DFT results

rev-vdW-DF2 run on reaction W(N(CH3)2)* → W(CH3NCH2)* + H* on W(110) (remark: this method missed its lab check) finished: activation energy from the adsorbed reactant = 0.72 eV
optB88-vdW//rev-vdW-DF2 run on *CH₂CC → *CHCC + *H on the Al/Rh-terminated RhAl(110) facet (remark: the same calculation in rev-vdW-DF2 missed its lab check) finished: activation energy from the adsorbed reactant = 1.13 eV
rev-vdW-DF2 run on the reaction AlH(CH3)I* → AlHI* + CH3* on Al/Sc-terminated Al3Sc(111) (remark: this method missed its lab check) finished: activation energy from the adsorbed reactant = 0.82 eV, TS energy vs. gas-phase reactant = -1.11 eV
RPBE//rev-vdW-DF2 run on elementary step CH₃NHCHCH₂* + * → CH₃NHCCH₂* + H* on Co(0001) finished: activation energy from the adsorbed reactant = 0.55 eV, TS energy vs. gas-phase reactant = 0.44 eV
optB88-vdW//rev-vdW-DF2 run on reaction Hf(N(CH3)2)(NH3)* → Hf(N(CH3)2)* + NH3* on Hf/N-terminated HfN(100) (remark: the same calculation in rev-vdW-DF2 missed its lab check; the program warned about an electronic state) finished: activation energy from the adsorbed reactant = 0.86 eV
optB88-vdW//rev-vdW-DF2 run on elementary step CH₃C(N)CHO* + * → CH₃C(N)CO* + H* on Cu(111) (remark: the same calculation in rev-vdW-DF2 missed its lab check) finished: activation energy from the adsorbed reactant = 1.12 eV
RPBE//rev-vdW-DF2 run on the reaction SiHF* → SiH* + F* on Ir(111) finished: activation energy from the adsorbed reactant = 1.27 eV
RPBE//rev-vdW-DF2 run on cyclo[CH₂CH₂CH₂CHCH]* → cyclo[CH₂CH₂CHCHCH]* + H* on the Si-terminated (10-12) surface of NbSi₂ (remark: the barrier may be too low, as DFT didn't follow the whole path) finished: activation energy from the adsorbed reactant = 0.95 eV, TS energy vs. gas-phase reactant = 0.90 eV
rev-vdW-DF2 run on the reaction CHOH* → HCO* + H* on Al/Ni-terminated NiAl(110) (remark: this method missed its lab check) finished: activation energy from the adsorbed reactant = 0.60 eV
rev-vdW-DF2 run on the reaction RuO(C6H6)* → RuO* + C6H6* on Ru(10-11) (remark: this method missed its lab check; close to its periodic image, so may depend on the cell's size) finished: activation energy from the adsorbed reactant = 0.10 eV
r²SCAN+rVV10//rev-vdW-DF2 run on the reaction Ta(NH)Br3* → Ta(HBr)NBr2* on N-terminated ε-TaN(10-11) (remark: the same calculation in rev-vdW-DF2 missed its lab check; only an estimate, as no saddle converged) finished: activation energy from the adsorbed reactant = 2.27 eV
rev-vdW-DF2 run on bond scission in SiI₃CH₃* yielding SiI₂CH₃* + I* on Si-terminated TiSi(210) (axes chosen so that b < c < a) (remark: this method missed its lab check; an adsorbate has partly split; the saddle is mainly another motion than the bond's breaking) finished: activation energy from the adsorbed reactant = 0.02 eV
RPBE//rev-vdW-DF2 run on elementary step BH₂OH* + * → BHOH* + H* on Mo(111) finished: activation energy from the adsorbed reactant = 0.10 eV, TS energy vs. gas-phase reactant = -1.05 eV
optB88-vdW//rev-vdW-DF2 run on CH₃C(ads) → CH₂C(ads) + H(ads) on Al-terminated θ-phase CuAl₂(001) (remark: the same calculation in rev-vdW-DF2 missed its lab check; the surface itself rearranges) finished: activation energy from the adsorbed reactant = 1.29 eV
RPBE//rev-vdW-DF2 run on reaction MoCp2(NH)* → MoCp(NH)* + (Cp)* on Mo/N-terminated β-Mo2N(001) (remark: the program warned about an electronic state; the barrier may be far too high, as the path may not begin at the reactant's lowest pose) finished: activation energy from the adsorbed reactant = 0.62 eV
optB88-vdW//rev-vdW-DF2 run on SiH₄* dissociation to SiH₃* and H* on NiSi(010) with mixed Ni/Si termination (indexed with b < a < c) (remark: the same calculation in rev-vdW-DF2 missed its lab check) finished: activation energy from the adsorbed reactant = 0.14 eV, TS energy vs. gas-phase reactant = -0.55 eV